DFT results

When a Ge-for-In substitution in bixbyite In2O3 (In site with S6 symmetry, charge state +1, free-carrier scattering neglected, defect concentration 1 × 10²⁰ cm⁻³) is calculated with HSE06 (partly with r²SCAN force constants) + T-matrix and Boltzmann transport (remark: the same calculation in r2SCAN missed its lab check on dopants that give free carriers; the defect's scattering is probably a little low), the average defect scattering rate of 0.5 THz phonons from the force-constant difference alone is 0.0043 ns⁻¹, the average defect scattering rate of 1 THz phonons from the force-constant difference alone is 0.062 ns⁻¹, the average defect scattering rate of 1.5 THz phonons from the force-constant difference alone is 0.32 ns⁻¹, the average defect scattering rate of 2 THz phonons from the force-constant difference alone is 1.2 ns⁻¹, the average defect scattering rate of 3 THz phonons from the force-constant difference alone is 13 ns⁻¹ and the average defect scattering rate of 4 THz phonons from the force-constant difference alone is 33 ns⁻¹. We ran r²SCAN + T-matrix and Boltzmann transport on As in an interstitial position in alpha-Al2O3 [R-3c] (defects of charge +3 at 1 × 10²⁰ cm⁻³, no scattering by free electrons or holes) (remark: this method missed its lab check on dopants that give free carriers; the defect's scattering is probably a little low) and found that its average defect scattering rate of 2 THz phonons from the force-constant difference alone is 1.4 ns⁻¹, its average defect scattering rate of 3 THz phonons from the force-constant difference alone is 7.3 ns⁻¹, its average defect scattering rate of 4 THz phonons from the force-constant difference alone is 29 ns⁻¹, its average defect scattering rate of 6 THz phonons from the force-constant difference alone is 310 ns⁻¹, its average defect scattering rate of 8 THz phonons from the force-constant difference alone is 330 ns⁻¹ and its average defect scattering rate of 12 THz phonons from the force-constant difference alone is 280 ns⁻¹. We ran r²SCAN + T-matrix and Boltzmann transport on Sb on Ga's site in zinc-blende GaAs [F-43m] (charge +2, no free-carrier scattering, 1e20 defects/cm³) (remark: this method missed its lab check on dopants that give free carriers; the defect's scattering is probably a little low; the change in the bonds probably reaches beyond the atoms calculated) and found that its average defect scattering rate of 0.5 THz phonons from the force-constant difference alone is 0.0052 ns⁻¹, its average defect scattering rate of 1 THz phonons from the force-constant difference alone is 0.10 ns⁻¹, its average defect scattering rate of 1.5 THz phonons from the force-constant difference alone is 0.69 ns⁻¹, its average defect scattering rate of 2 THz phonons from the force-constant difference alone is 9.3 ns⁻¹, its average defect scattering rate of 3 THz phonons from the force-constant difference alone is 15 ns⁻¹ and its average defect scattering rate of 4 THz phonons from the force-constant difference alone is 2.3 ns⁻¹. We ran HSE06 (partly with r²SCAN force constants) + T-matrix and Boltzmann transport on an Er-for-Ga substitution in beta-Ga2O3 (octahedral Ga site, neutral charge state, defect concentration 1 × 10²⁰ cm⁻³) (remark: the same calculation in r2SCAN missed its lab check) and found that its average defect scattering rate of 1.5 THz phonons from the force-constant difference alone is 1.1 ns⁻¹, its average defect scattering rate of 2 THz phonons from the force-constant difference alone is 5.1 ns⁻¹, its average defect scattering rate of 3 THz phonons from the force-constant difference alone is 62 ns⁻¹, its average defect scattering rate of 4 THz phonons from the force-constant difference alone is 58 ns⁻¹ and its average defect scattering rate of 6 THz phonons from the force-constant difference alone is 37 ns⁻¹. When an Ag-for-Mg substitution in MgO (defects of charge -1 at 1 × 10²⁰ cm⁻³, no scattering by free electrons or holes) is calculated with HSE06 (partly with r²SCAN force constants) + T-matrix and Boltzmann transport (remark: the same calculation in r2SCAN missed its lab check on dopants that give free carriers; the defect's scattering is probably a little low), the average defect scattering rate of 2 THz phonons from the force-constant difference alone is 0.25 ns⁻¹, the average defect scattering rate of 3 THz phonons from the force-constant difference alone is 1.3 ns⁻¹, the average defect scattering rate of 4 THz phonons from the force-constant difference alone is 4.9 ns⁻¹, the average defect scattering rate of 6 THz phonons from the force-constant difference alone is 93 ns⁻¹, the average defect scattering rate of 8 THz phonons from the force-constant difference alone is 110 ns⁻¹ and the average defect scattering rate of 12 THz phonons from the force-constant difference alone is 170 ns⁻¹. When substitutional Zr in Ge (charge state 0, optimized geometry with off-center Zr, 1E20 defects/cc) is calculated with PBEsol (partly with r²SCAN force constants) + T-matrix and Boltzmann transport (remark: the same calculation in r2SCAN missed its lab check; from a small supercell, whose images affect the defect strongly; the host's gap nearly or wholly closes in this functional), the average defect scattering rate of 0.5 THz phonons from the force-constant difference alone is 0.19 ns⁻¹, the average defect scattering rate of 1 THz phonons from the force-constant difference alone is 4.1 ns⁻¹, the average defect scattering rate of 1.5 THz phonons from the force-constant difference alone is 79 ns⁻¹, the average defect scattering rate of 2 THz phonons from the force-constant difference alone is 100 ns⁻¹, the average defect scattering rate of 3 THz phonons from the force-constant difference alone is 73 ns⁻¹ and the average defect scattering rate of 4 THz phonons from the force-constant difference alone is 84 ns⁻¹. We ran r²SCAN + T-matrix and Boltzmann transport on a Ni-for-Al substitution in AlN (charge state 0, 3 unpaired spins, defect concentration 1e20 cm⁻³) (remark: this method missed its lab check; leaves out scattering by the defect's spin or reorientation) and found that its average defect scattering rate of 2 THz phonons from the force-constant difference alone is 0.065 ns⁻¹, its average defect scattering rate of 3 THz phonons from the force-constant difference alone is 0.32 ns⁻¹, its average defect scattering rate of 4 THz phonons from the force-constant difference alone is 1.0 ns⁻¹, its average defect scattering rate of 6 THz phonons from the force-constant difference alone is 7.3 ns⁻¹, its average defect scattering rate of 8 THz phonons from the force-constant difference alone is 41 ns⁻¹ and its average defect scattering rate of 12 THz phonons from the force-constant difference alone is 35 ns⁻¹. When Sb on Si's site in 4H-SiC [P63mc] (4H polytype, hexagonal (h) Si site, charge +1, no free-carrier scattering, 1e20 defects/cm³) is calculated with HSE06 (partly with r²SCAN force constants) + T-matrix and Boltzmann transport (remark: the same calculation in r2SCAN missed its lab check on dopants that give free carriers; the defect's scattering is probably a little low; from a small supercell, whose images affect the defect strongly), the average defect scattering rate of 2 THz phonons from the force-constant difference alone is 0.012 ns⁻¹, the average defect scattering rate of 3 THz phonons from the force-constant difference alone is 0.080 ns⁻¹, the average defect scattering rate of 4 THz phonons from the force-constant difference alone is 0.34 ns⁻¹, the average defect scattering rate of 6 THz phonons from the force-constant difference alone is 3.2 ns⁻¹, the average defect scattering rate of 8 THz phonons from the force-constant difference alone is 28 ns⁻¹ and the average defect scattering rate of 12 THz phonons from the force-constant difference alone is 18 ns⁻¹. We ran HSE06 (partly with r²SCAN force constants) + T-matrix and Boltzmann transport on a B-for-Ga substitution in GaSb (charge state 0, 1×10²⁰ defects per cm³) (remark: the same calculation in r2SCAN missed its lab check) and found that its average defect scattering rate of 0.5 THz phonons from the force-constant difference alone is 0.022 ns⁻¹, its average defect scattering rate of 1 THz phonons from the force-constant difference alone is 0.50 ns⁻¹, its average defect scattering rate of 1.5 THz phonons from the force-constant difference alone is 9.5 ns⁻¹, its average defect scattering rate of 2 THz phonons from the force-constant difference alone is 47 ns⁻¹ and its average defect scattering rate of 3 THz phonons from the force-constant difference alone is 37 ns⁻¹. When a H-for-As substitution in c-BAs (charge state 0, optimized geometry with off-center H, 1E20 defects/cc) is calculated with HSE06 (partly with r²SCAN force constants) + T-matrix and Boltzmann transport (remark: the same calculation in r2SCAN missed its lab check; from a small supercell, whose images affect the defect strongly), the average defect scattering rate of 1.5 THz phonons from the force-constant difference alone is 1.6 ns⁻¹, the average defect scattering rate of 2 THz phonons from the force-constant difference alone is 29 ns⁻¹, the average defect scattering rate of 3 THz phonons from the force-constant difference alone is 39 ns⁻¹, the average defect scattering rate of 4 THz phonons from the force-constant difference alone is 120 ns⁻¹, the average defect scattering rate of 6 THz phonons from the force-constant difference alone is 84 ns⁻¹ and the average defect scattering rate of 8 THz phonons from the force-constant difference alone is 83 ns⁻¹. We ran HSE06 (partly with r²SCAN force constants) + T-matrix and Boltzmann transport on Al in an interstitial position in diamond (C) (net charge +2, 1 unpaired e⁻, 1E20 defects/cc, free-carrier scattering omitted) (remark: the same calculation in r2SCAN missed its lab check on dopants that give free carriers; leaves out scattering by the defect's spin or reorientation; from a small supercell, whose images affect the defect strongly) and found that its average defect scattering rate of 4 THz phonons from the force-constant difference alone is 0.50 ns⁻¹, its average defect scattering rate of 6 THz phonons from the force-constant difference alone is 2.9 ns⁻¹, its average defect scattering rate of 8 THz phonons from the force-constant difference alone is 11 ns⁻¹, its average defect scattering rate of 12 THz phonons from the force-constant difference alone is 78 ns⁻¹, its average defect scattering rate of 16 THz phonons from the force-constant difference alone is 190 ns⁻¹ and its average defect scattering rate of 24 THz phonons from the force-constant difference alone is 220 ns⁻¹. We ran HSE06 (partly with r²SCAN force constants) + T-matrix and Boltzmann transport on substitutional Cu in Si (defects of charge -1 at 1 × 10²⁰ cm⁻³, no scattering by free electrons or holes) (remark: the same calculation in r2SCAN missed its lab check on dopants that give free carriers; rough, as its electronic state depends on the k-points; the force constants are rough) and found that its average defect scattering rate of 1 THz phonons from the force-constant difference alone is 1.7 ns⁻¹, its average defect scattering rate of 1.5 THz phonons from the force-constant difference alone is 15 ns⁻¹, its average defect scattering rate of 2 THz phonons from the force-constant difference alone is 130 ns⁻¹, its average defect scattering rate of 3 THz phonons from the force-constant difference alone is 220 ns⁻¹, its average defect scattering rate of 4 THz phonons from the force-constant difference alone is 140 ns⁻¹ and its average defect scattering rate of 6 THz phonons from the force-constant difference alone is 100 ns⁻¹. When In on Be's site in wurtzite BeO [P63mc] (charge -1, no free-carrier scattering, 1e20 defects/cm³) is calculated with HSE06 (partly with r²SCAN force constants) + T-matrix and Boltzmann transport (remark: the same calculation in r2SCAN missed its lab check on dopants that give free carriers; the defect's scattering is probably a little low; from a small supercell, whose images affect the defect strongly), the average defect scattering rate of 3 THz phonons from the force-constant difference alone is 3.7 ns⁻¹, the average defect scattering rate of 4 THz phonons from the force-constant difference alone is 15 ns⁻¹, the average defect scattering rate of 6 THz phonons from the force-constant difference alone is 250 ns⁻¹, the average defect scattering rate of 8 THz phonons from the force-constant difference alone is 210 ns⁻¹, the average defect scattering rate of 12 THz phonons from the force-constant difference alone is 180 ns⁻¹ and the average defect scattering rate of 16 THz phonons from the force-constant difference alone is 230 ns⁻¹. We ran r²SCAN + T-matrix and Boltzmann transport on a F-for-N substitution in c-BN (net charge +1, 1 unpaired e⁻, 1E20 defects/cc, free-carrier scattering omitted) (remark: this method missed its lab check on dopants that give free carriers; the defect's scattering is probably a little low; leaves out scattering by the defect's spin or reorientation; rough, as an atom is too loosely held to be harmonic) and found that its average defect scattering rate of 3 THz phonons from the force-constant difference alone is 380 ns⁻¹, its average defect scattering rate of 4 THz phonons from the force-constant difference alone is 9.6 ns⁻¹, its average defect scattering rate of 6 THz phonons from the force-constant difference alone is 6.6 ns⁻¹, its average defect scattering rate of 8 THz phonons from the force-constant difference alone is 28 ns⁻¹, its average defect scattering rate of 12 THz phonons from the force-constant difference alone is 82 ns⁻¹ and its average defect scattering rate of 16 THz phonons from the force-constant difference alone is 120 ns⁻¹. When a F-for-As substitution in AlAs (1×10²⁰ cm⁻³ defects in the +2 charge state, F displaced from the lattice site on relaxation, without phonon–carrier scattering) is calculated with HSE06 (partly with r²SCAN force constants) + T-matrix and Boltzmann transport (remark: the same calculation in r2SCAN missed its lab check on dopants that give free carriers; the defect's scattering is probably a little low), the average defect scattering rate of 0.5 THz phonons from the force-constant difference alone is 0.079 ns⁻¹, the average defect scattering rate of 1 THz phonons from the force-constant difference alone is 1.6 ns⁻¹, the average defect scattering rate of 1.5 THz phonons from the force-constant difference alone is 14 ns⁻¹, the average defect scattering rate of 2 THz phonons from the force-constant difference alone is 120 ns⁻¹, the average defect scattering rate of 3 THz phonons from the force-constant difference alone is 100 ns⁻¹ and the average defect scattering rate of 4 THz phonons from the force-constant difference alone is 110 ns⁻¹. We ran PBEsol (partly with r²SCAN force constants) + T-matrix and Boltzmann transport on a Ga-for-Ge substitution in zinc-blende Ge0.5Si0.5 (ordered host, 1×10²⁰ defects per cm³ in charge state -1, excluding free-carrier scattering) (remark: the same calculation in r2SCAN missed its lab check on dopants that give free carriers; the real, disordered material conducts heat much less well) and found that its average defect scattering rate of 0.5 THz phonons from the force-constant difference alone is 0.0013 ns⁻¹, its average defect scattering rate of 1 THz phonons from the force-constant difference alone is 0.021 ns⁻¹, its average defect scattering rate of 1.5 THz phonons from the force-constant difference alone is 0.12 ns⁻¹, its average defect scattering rate of 2 THz phonons from the force-constant difference alone is 1.1 ns⁻¹, its average defect scattering rate of 3 THz phonons from the force-constant difference alone is 15 ns⁻¹ and its average defect scattering rate of 4 THz phonons from the force-constant difference alone is 14 ns⁻¹.